crystal  symmetry  functional  result
LaNb₃O₆  P6₃/mcm  r2SCAN meta-GGA  V/N 13.6 Å³/atom
Ca₃CdO₄  P4/mmm  r2SCAN+rVV10  magnetic moment 0.00 μ_B/atom
Ti₂Ge₂Nb₂N₃  P3̄m1  r2SCAN meta-GGA  E_form -1.12 eV per atom
ScZrCoNi₂ZnSb₃  P3m1  r2SCAN+rVV10  mean formation energy of a set of vacancies 1.83 eV